Calculated properties

With r²SCAN, we obtain for Cr2HfTaC2N2 [No. 12] a D(E) averaged from about 0.4 eV below to about 0.4 eV above EF of 0.197 states/eV per atom, a spin polarization P close to the Fermi level of -26.56 % and a largest single-site spin moment (m_max) of 2.462 μ_B.
With GGA-PBEsol, we obtain for AlAs2GaN4 [No. 82] (keeping the AlIn2GaN4 lattice) a calculated band gap of 0.00 eV.
Calculations on Cs2MoI3Br3 [No. 164] (+2% (0001) biaxial strain) with r²SCAN yield a net spin moment of 0.22 Bohr magnetons per atom.
Calculations on Cu2CdS4 [I41/a] with SevenNet-l3i5 (machine-learned potential) (remark: doubtful: it relaxed to a cell whose proportions differ from the given one's by over 8%; without LO-TO splitting) yield a maximum zone-center phonon frequency (no LO-TO splitting) of 350 cm⁻¹.